Q: What does PBEsol give for Ag solute at the CSL-matched Cu(111)‖Ti(0001) interface (interfacial solute density of one atom per 0.66 nm², 4:3 surface cells in coincidence at 30°, titanium layer strained by -0.6% and -0.6%) (remark: the same calculation in r2SCAN missed its lab check; an idealized interface, with no sites tried inside the Ti; the conductor would break within itself first)?
A: The Rice-Wang strengthening energy per solute atom (positive = strengthening, negative = embrittling), solute remaining on the Cu surface is -0.43 eV.

Task: estimate the PBEsol result for Sc-site Cu at the commensurate Al3Sc(111)/TiN(111) heterointerface, Ti-terminated on the TiN side (area per solute 0.87 nm², supercell with 1:4 surface cells, rotation angle 0°, in-plane strains in TiN of -3.4% and -3.4%) (remark: the same calculation in r2SCAN missed its lab check; an idealized interface, with no sites tried inside the TiN; the conductor would break within itself first).
Answer: solute-induced change in the work of separation per solute atom in the Rice-Wang model, solute on the Al3Sc side after fracture (negative = embrittling) 0.67 eV

Q: What does r2SCAN give for S solute at the (11-23)[1-100] symmetrical tilt grain boundary in hcp Ru (0.83 nm² per solute atom) (remark: only its sign was checked against measurements; the host has moments that may be an artifact)?
A: The effect of solute on work of separation, per solute atom, Rice-Wang (positive = cohesion-enhancing, negative = embrittling), without solute rearrangement to other surface sites is -2.55 eV and the change in work of separation per unit area (solute left in its as-cleaved position) is -0.49 J m-2.

Q: What does r2SCAN give for P substituting for Si at the (103)[010] symmetric tilt grain boundary in C11b WSi2 (one solute atom per 1.00 nm²) (remark: not checked against measurements)?
A: The effect of solute on work of separation, per solute atom, Rice-Wang (positive = cohesion-enhancing, negative = embrittling), without solute rearrangement to other surface sites is -0.75 eV, the change in work of separation per unit area (solute left in its as-cleaved position) is -0.12 J m-2 and the free surface segregation energy E_seg (bulk WSi2 substitutional reference, solute not moved from its as-cleaved site, exothermic negative) is -0.94 eV.

Task: estimate the RPBE result for P substituting for Al at the Σ3 (112)[1-10] symmetric tilt grain boundary in IrAl with the CsCl structure (0.88 nm² per solute atom) (remark: not checked against measurements).
Answer: change in Griffith work of interfacial separation per solute atom (Rice-Wang, negative if embrittling), solute at the energetically preferred site on either fracture surface -2.10 eV

Task: estimate the r2SCAN result for Ti substituting for Al at the Σ3 (112)[1-10] symmetric tilt grain boundary in NiAl with the CsCl structure (0.80 nm² per solute atom) (remark: not checked against measurements).
Answer: change in Griffith work of interfacial separation per solute atom (Rice-Wang, negative if embrittling), solute at the energetically preferred site on either fracture surface -0.09 eV, Δ(2γ_int), solute at its most stable site on either fracture surface -0.02 J m-2 and free-surface segregation energy ΔE_seg^FS in NiAl, relative to the solute on a substitutional bulk site, for the most stable site on either fracture surface (negative = segregation favored) -0.15 eV

Task: estimate the r2SCAN result for P substituting for Si at the Σ3 (112)[1-10] symmetric tilt grain boundary in fluorite CoSi2 (one solute atom per 1.04 nm²) (remark: not checked against measurements; the fracture surfaces are metastable).
Answer: change in Griffith work of interfacial separation per solute atom (Rice-Wang, negative if embrittling), solute at the energetically preferred site on either fracture surface -0.73 eV, Δ(2γ_int), solute at its most stable site on either fracture surface -0.11 J m-2 and free-surface segregation energy ΔE_seg^FS in CoSi2, relative to the solute on a substitutional bulk site, for the most stable site on either fracture surface (negative = segregation favored) -0.76 eV

Task: estimate the r2SCAN result for fcc Ir Σ5 (001) twist grain boundary containing Ti (0.74 nm² per solute atom) (remark: only its sign was checked against measurements).
Answer: change in Griffith work of interfacial separation per solute atom (Rice-Wang, negative if embrittling), solute at the energetically preferred site on either fracture surface -0.14 eV and Δ(2γ_int), solute at its most stable site on either fracture surface -0.03 J m-2

Task: estimate the PBEsol result for S substituting for Al at the coincidence interface of NiAl(110) with bcc Ta(110) (interfacial solute density of one atom per 0.70 nm², 2:3 surface cells in coincidence at 0°, tantalum layer strained by 0.1% and 0.1%) (remark: the same calculation in r2SCAN missed its lab check; an idealized interface, with no sites tried inside the Ta; the conductor would break within itself first).
Answer: solute-induced change in the work of separation per solute atom in the Rice-Wang model, solute on the NiAl side after fracture (negative = embrittling) -0.11 eV

Q: What does RPBE give for P replacing Al at the coincidence heterointerface of Al3Sc(111) and the Ta-terminated (0001) face of WC-prototype TaN (area per solute 0.87 nm², supercell with 1:4 surface cells, rotation angle 0°, in-plane strains in TaN of -1.6% and -1.6%) (remark: the same calculation in r2SCAN missed its lab check; an idealized interface, with no sites tried inside the TaN; the conductor would break within itself first)?
A: The solute-induced change in the work of separation per solute atom in the Rice-Wang model, solute on the TaN side after fracture (negative = embrittling) is -1.33 eV.

Q: What does PBEsol give for Mo segregated at the Σ5 (210)[001] symmetric tilt grain boundary in fcc Cu (0.86 nm² per solute atom) (remark: only its sign in r2SCAN was checked against measurements)?
A: The change in Griffith work of interfacial separation per solute atom (Rice-Wang, negative if embrittling), solute at the energetically preferred site on either fracture surface is -0.06 eV.

Task: estimate the PBEsol result for H solute at the CSL-matched Ir(111)‖Ti(0001) interface (interfacial solute density of one atom per 1.02 nm², 16:13 surface cells in coincidence at 13.9°, titanium layer strained by 2.7% and 2.7%) (remark: the same calculation in r2SCAN missed its lab check; an idealized interface, with no sites tried inside the Ti; the interface's composition is only metastable; a lower structure may exist; the conductor would break within itself first).
Answer: Rice-Wang strengthening energy per solute atom (positive = strengthening, negative = embrittling), solute remaining on the Ti surface -0.29 eV

Q: What does RPBE give for Co at the Σ3 (111)[1-10] symmetric tilt grain boundary in bcc Nb (one solute atom per 0.76 nm²) (remark: only its sign in r2SCAN was checked against measurements; a lower structure of the clean boundary exists)?
A: The change in Griffith work of interfacial separation per solute atom (Rice-Wang, negative if embrittling), solute at the energetically preferred site on either fracture surface is 0.51 eV.

Q: What does PBEsol give for Al substituting for Si at the coincidence interface of tetragonal WSi2(110) with Ti-terminated TiN(111) (one solute atom per 0.71 nm², matched at 4:9 surface cells, rotated by 0.2°, TiN strained by 1.2% and 0.4%) (remark: the same calculation in r2SCAN missed its lab check; an idealized interface, with no sites tried inside the TiN; the conductor would break within itself first)?
A: The solute-induced change in the work of separation per solute atom in the Rice-Wang model, solute on the WSi2 side after fracture (negative = embrittling) is -0.24 eV.

Task: estimate the RPBE result for interstitial N at the coincidence interface of Si-terminated CoSi2(111) with β-Si3N4(0001) (area per solute 0.49 nm², supercell with 4:1 surface cells, rotation angle 0°, in-plane strains in Si3N4 of -1.2% and -1.2%) (remark: the same calculation in r2SCAN missed its lab check; an idealized interface, with no sites tried inside the Si3N4; the fracture surfaces are metastable).
Answer: solute-induced change in the work of separation per solute atom in the Rice-Wang model, solute on the CoSi2 side after fracture (negative = embrittling) 0.74 eV

Task: estimate the r2SCAN result for Mg segregated at the Σ5 (210)[001] symmetric tilt grain boundary in fcc Rh (0.81 nm² per solute atom) (remark: only its sign was checked against measurements; the host has moments that may be an artifact).
Answer: change in Griffith work of interfacial separation per solute atom (Rice-Wang, negative if embrittling), solute at the energetically preferred site on either fracture surface -0.75 eV and Δ(2γ_int), solute at its most stable site on either fracture surface -0.15 J m-2

Q: What does rev-vdW-DF2 give for interstitial F at the coincidence interface of Si-terminated CoSi2(111) with two sheets of graphene (1.10 nm² per solute atom, 3:7 coincidence of surface unit cells, 10.9° in-plane rotation, strain in graphene of 0.1% and 0.1%) (remark: the same calculation in r2SCAN missed its lab check; an idealized interface, with no sites tried inside the graphene)?
A: The change in work of separation per solute atom (Rice-Wang model, solute left on the graphene surface, negative for embrittlement) is 2.51 eV.

Q: What does PBEsol give for Ru at the Σ19 (116)[1-10] symmetric tilt grain boundary in bcc Mo (one solute atom per 0.61 nm²) (remark: only its sign in r2SCAN was checked against measurements)?
A: The change in Griffith work of interfacial separation per solute atom (Rice-Wang, negative if embrittling), solute at the energetically preferred site on either fracture surface is 0.04 eV.

Task: estimate the r2SCAN result for the Ru(0001)/β-Si3N4(0001) CSL heterointerface containing O (area per solute 1.58 nm², supercell with 25:3 surface cells, rotation angle 30°, in-plane strains in Si3N4 of 2.6% and 2.6%) (remark: this method missed its lab check; an idealized interface, with no sites tried inside the Si3N4).
Answer: Rice-Wang strengthening energy per solute atom (positive = strengthening, negative = embrittling), solute remaining on the Ru surface -0.86 eV and work of separation with solute minus that without, per area (solute on the Ru side of the fracture) -0.09 J m-2

Q: What does PBEsol give for Cl substituting for W at the coincidence interface of tetragonal WSi2(110) with Si-terminated 3C-SiC(111) (area per solute 0.71 nm², supercell with 4:9 surface cells, rotation angle 0.2°, in-plane strains in SiC of -1.7% and -2.5%) (remark: the same calculation in r2SCAN missed its lab check; an idealized interface, with no sites tried inside the SiC; includes a transfer of charge that parted faces wouldn't have)?
A: The solute-induced change in the work of separation per solute atom in the Rice-Wang model, solute on the SiC side after fracture (negative = embrittling) is -4.31 eV.

Task: estimate the PBEsol result for interstitial O at the coincidence interface of Pnma NiSi(010) with Ta-terminated WC-type TaN(0001) (area per solute 1.42 nm², supercell with 5:19 surface cells, rotation angle 7.4°, in-plane strains in TaN of 3.5% and -3%) (remark: the same calculation in r2SCAN missed its lab check; an idealized interface, with no sites tried inside the TaN; the conductor would break within itself first).
Answer: solute-induced change in the work of separation per solute atom in the Rice-Wang model, solute on the TaN side after fracture (negative = embrittling) -2.43 eV

Q: What does RPBE give for fcc Al Σ3(112)[1-10] symmetrical tilt grain boundary with F solute (0.78 nm² per solute atom) (remark: only its sign in r2SCAN was checked against measurements)?
A: The effect of solute on work of separation, per solute atom, Rice-Wang (positive = cohesion-enhancing, negative = embrittling), without solute rearrangement to other surface sites is -0.86 eV.

Q: What does PBEsol give for interfacial Re in the Mo(110)/Ta-TaN(0001) coincidence interface (Ta-terminated TaN, WC structure type) (area per solute 1.05 nm², supercell with 15:14 surface cells, rotation angle 0.4°, in-plane strains in TaN of 1.4% and -0.7%) (remark: the same calculation in r2SCAN missed its lab check; an idealized interface, with no sites tried inside the TaN)?
A: The Rice-Wang strengthening energy per solute atom (positive = strengthening, negative = embrittling), solute remaining on the Mo surface is 0.27 eV.

Task: estimate the PBEsol result for interstitial B at the (103)[010] symmetric tilt grain boundary in C11b MoSi2 (one solute atom per 0.99 nm²) (remark: not checked against measurements).
Answer: change in Griffith work of interfacial separation per solute atom (Rice-Wang, negative if embrittling), solute at the energetically preferred site on either fracture surface -1.50 eV